DFT results

As1 In2 P1 in R3m, (11-20) surface, 4.2 Å film by PBEsol -> average nearest-neighbor distance 2.526 Å, height difference between the highest and lowest nuclei in the film 2.814 Å, shortest interatomic contact 2.483 Å
Nb5 Ti2 in C2/m, (110) surface, 4.5 Å film by PBE -> average nearest-neighbor distance 2.619 Å, height difference between the highest and lowest nuclei in the film 3.220 Å, shortest interatomic contact 2.589 Å
Sn2PtS3Se3 in Cm, sheet, 2 layers by r2SCAN (remark: doubtful) -> electron affinity (EA) 4.85 eV
C1 Ge1 Si2 in P3m1 by SevenNet-0 (machine-learned potential) -> atomic volume 15.8 Å3/atom
As1 Nb2 P1 in Imm2, (010) surface, 8.5 Å film by WC (remark: doubtful: it includes the strain energy of another functional's geometry) -> specific surface energy 2.72 J m⁻²
Hg1 Se2 Zn1 in P3m1 by HSE03 -> theoretical smallest direct gap 0.649 eV
K1 Na2 Nb3 S9 in P3m1 by PBE -> mass density 3.037 g/cc, average nearest-neighbor distance 2.467 Å, unit-cell parameter a 6.879 Å, cell length c 8.706 Å, mean nearest-neighbour (NN) distance of potassium for a coordination number of 12 3.485 Å, mean nearest-neighbour (NN) distance of sodium for a coordination number of 12 3.490 Å
SrCaSi in Pnma, (001) surface, 13.5 Å film by PBE -> electron affinity (EA) 1.01 eV